CoCuSi2 (space group No. 31) by MACE-MPA-0 (machine-learned potential) -> ΔEf -0.23 eV atom⁻¹
SnSiC2 (space group No. 115) by HSE06 -> calculated bandgap energy 1.89 eV
Nb2WRuN3 (space group Imm2), (100) surface, 6.3 Å film by PBEsol -> nearest-neighbor distance averaged over all atoms 2.064 Å, height difference between the highest and lowest nuclei in the film 4.671 Å, smallest interatomic separation 1.999 Å
Rb3PtO2 (space group No. 136) by PBE (remark: without LO-TO splitting) -> maximum zone-center phonon frequency (no LO-TO splitting) 649 cm^-1